Calculated properties

We ran r2SCAN meta-GGA on scheelite-type YVO4 in I41/a (-1% uniaxial strain along [001]) and found that its strain energy per atom is 0.625 meV atom⁻¹ and its uniaxial stress σ (positive in tension) is -1.714 GPa.